Simulation summary

crystal, system, method, remark, result
a free-standing (100) film of 7 cation layers cut from polar orthorhombic (Pca21) ZrO2, "polar axis c, bare", r2SCAN+rVV10, this method missed its lab check, "expansion (+) or contraction (−) of the 1–2 cation layer spacing relative to bulk (numbering starts at the outermost layer, both faces averaged) 1.2 %; expansion (+) or contraction (−) of the 2–3 cation layer spacing relative to bulk (numbering starts at the outermost layer, both faces averaged) 0.8 %; expansion (+) or contraction (−) of the 3–4 cation layer spacing relative to bulk (numbering starts at the outermost layer, both faces averaged) 0.5 %"
"substrate-free HfO2 film with a thickness of 4 cation layers, cut parallel to the (101) plane of the polar Pca21 crystal", "polar axis: c, cell area: 36 Å², adsorbed H2O: 3 per face, H⁺ moved from positive to negative face: 1", r2SCAN+rVV10, not checked against measurements, "cation interlayer relaxation Δd_1,2 vs. bulk (counted from the P+ surface) -7.4 %; cation interlayer relaxation Δd_2,3 vs. bulk (counted from the P+ surface) 3.4 %; cation interlayer relaxation Δd_3,4 vs. bulk (counted from the P+ surface) -1.6 %"